Computed values

When intermetallic GaPbBi₂ (Fm-3m, no. 225) is calculated with AM05, the cell volume per atom is 27.6 A^3/atom. We ran r²SCAN on L12 AlFe₃ and found that its cell volume per atom is 12.1 A^3/atom. When Ti2TaAl (P4/mmm) is calculated with r²SCAN, the cell volume per atom is 16.9 A^3/atom. When intermetallic Zr₈Co₃Cu (C222, no. 21) is calculated with r²SCAN, the cell volume per atom is 18.4 A^3/atom.